Calculations on InF3 (R-3c) with PBE yield an electron effective mass m* of 0.49 m0. Calculations on rocksalt sodium bromide ((110) plane strained biaxially by -1.5%, remaining dimensions unchanged) with r2SCAN yield an electron effective mass m* of 0.33 m0. Calculations on Al6P5N (P31m) with PBE (remark: doubtful) yield an electron effective mass m* of 0.39 m0. With PBE+D3(BJ), we obtain for δ-HAlO2 (Pmn21) ((001) plane strained biaxially by -1.5%) an electron effective mass m* of 0.39 m0. Calculations on Ca4TeS3 (Pm-3m) with revPBE yield an electron effective mass m* of 0.39 m0. With LDA, we obtain for ScInN2 (R-3m) an electron effective mass m* of 0.69 m0. Calculations on RbBiS2 (R-3m) with r2SCAN yield an electron effective mass m* of 0.26 m0. Calculations on ZnSe (zinc monoselenide) (F-43m) (cell parameters taken from ZnS) with PBEsol+D3(BJ) yield an electron effective mass m* of 0.11 m0. When unstrained ZnSe (zincblende, F-43m) is measured, the electron mass is 0.14 m_e (300 K). With LDA, we obtain for LiI (Fm-3m) (+0.75% biaxial strain in the (001) plane) (remark: doubtful) an electron effective mass m* of 0.58 m0. Calculations on Cu2InGaO4 (R-3m) with PBEsol yield an electron effective mass m* of 0.47 m0. With GLLB-SC, we obtain for rock-salt BaS (Fm-3m) an electron effective mass m* of 0.46 m0. With PBEsol, we obtain for Li4SeS (R-3m) (1 + 1 superlattice) an electron effective mass m* of 0.38 m0.